Task: estimate the r2SCAN+U with the gap of HSE06, with independent particles result for brannerite-type magnesium metavanadate [C2/m].
Answer: imaginary part of the film's refractive index at 193 nm 0.96 and Re(ñ) of the film at 193 nm 2.02